Rb3LiI4 (Pm-3m)
functional: PBEsol
aggregate shear-wave velocity V_S: 1.272 km/s
Debye temperature Θ_D from the average sound velocity: 119.2 K

SiGe (P-6m2), +1.2% biaxial strain in the (0001) plane
functional: PBEsol
aggregate shear-wave velocity V_S: 3.769 km/s
Debye temperature Θ_D from the average sound velocity: 444.7 K

Al3PSb2 (Imm2, #44)
functional: PBEsol
aggregate shear-wave velocity V_S: 2.959 km/s
Debye temperature Θ_D from the average sound velocity: 331.1 K

Ba3Li (Fm-3m)
functional: PBEsol
aggregate shear-wave velocity V_S: 0.987 km/s
Debye temperature Θ_D from the average sound velocity: 89.72 K

Ca4Se3O (Pm-3m, #221)
functional: LDA
aggregate shear-wave velocity V_S: 3.306 km/s
Debye temperature Θ_D from the average sound velocity: 389.0 K

ordered Mg0.5Zn0.5O (P4/mmm, #123)
functional: PET-OMAD-S (machine-learned potential)
aggregate shear-wave velocity V_S: 4.351 km/s
Debye temperature Θ_D from the average sound velocity: 678.8 K

ordered Na0.5Li2.5Sb (P3m1, #156)
functional: PET-OMAD-S (machine-learned potential)
aggregate shear-wave velocity V_S: 2.554 km/s
Debye temperature Θ_D from the average sound velocity: 305.1 K

Al3IrCo2 (P-3m1, #164)
functional: PET-OMAD-S (machine-learned potential)
aggregate shear-wave velocity V_S: 3.353 km/s
Debye temperature Θ_D from the average sound velocity: 485.1 K

ZnBeTe2 (P-4m2, #115)
functional: PET-OMAD-S (machine-learned potential)
aggregate shear-wave velocity V_S: 2.389 km/s
Debye temperature Θ_D from the average sound velocity: 270.3 K

LuTi3H8 (Pm-3m)
functional: PET-OMAD-S (machine-learned potential)
aggregate shear-wave velocity V_S: 2.453 km/s
Debye temperature Θ_D from the average sound velocity: 415.8 K

B2NP (P-4m2)
functional: GFN1-xTB (tight binding)
aggregate shear-wave velocity V_S: 7.793 km/s
Debye temperature Θ_D from the average sound velocity: 1241 K

GaSrSiH (P3m1, #156), +2.4% isotropic strain within the (0001) plane
functional: PBEsol
aggregate shear-wave velocity V_S: 3.177 km/s
Debye temperature Θ_D from the average sound velocity: 392.7 K

ordered Hf0.25Zr0.75C (Pm-3m, #221)
functional: PET-OMAD-S (machine-learned potential)
aggregate shear-wave velocity V_S: 4.169 km/s
Debye temperature Θ_D from the average sound velocity: 591.3 K

BeHf3 (P63/mmc, #194)
functional: PBEsol
aggregate shear-wave velocity V_S: 1.867 km/s
Debye temperature Θ_D from the average sound velocity: 236.7 K

Rb4IF3 (Pm-3m)
functional: PBEsol
aggregate shear-wave velocity V_S: 1.623 km/s
Debye temperature Θ_D from the average sound velocity: 168.5 K

ordered Mo3Si0.5Ge0.5 (Pm-3, #200)
functional: PET-OMAD-S (machine-learned potential)
aggregate shear-wave velocity V_S: 3.655 km/s
Debye temperature Θ_D from the average sound velocity: 496.1 K

ordered Cs0.25K0.75F (Pm-3m, #221)
functional: PBE
aggregate shear-wave velocity V_S: 2.126 km/s
Debye temperature Θ_D from the average sound velocity: 250.1 K

Pb3CaS4 (Pm-3m, #221)
functional: PBEsol
aggregate shear-wave velocity V_S: 2.242 km/s
Debye temperature Θ_D from the average sound velocity: 254.0 K

ordered Zn0.25Hg0.75S (P-43m, #215)
functional: PBEsol
aggregate shear-wave velocity V_S: 1.646 km/s
Debye temperature Θ_D from the average sound velocity: 192.2 K

ordered Ta0.25Nb0.75P (C2, #5)
functional: PET-OMAD-S (machine-learned potential)
aggregate shear-wave velocity V_S: 3.532 km/s
Debye temperature Θ_D from the average sound velocity: 469.2 K

V2CN (P-6m2, #187)
functional: PBEsol
aggregate shear-wave velocity V_S: 4.493 km/s
Debye temperature Θ_D from the average sound velocity: 695.5 K

TiS (P4/nmm), on the lattice of ZrS
functional: GFN1-xTB (tight binding)
remark: doubtful
aggregate shear-wave velocity V_S: 2.487 km/s
Debye temperature Θ_D from the average sound velocity: 304.3 K

AgNaCl2 (P4/mmm, #123)
functional: PET-OMAD-S (machine-learned potential)
aggregate shear-wave velocity V_S: 1.837 km/s
Debye temperature Θ_D from the average sound velocity: 223.6 K

V3Ta (Fm-3m, #225)
functional: PET-OMAD-S (machine-learned potential)
aggregate shear-wave velocity V_S: 1.040 km/s
Debye temperature Θ_D from the average sound velocity: 146.2 K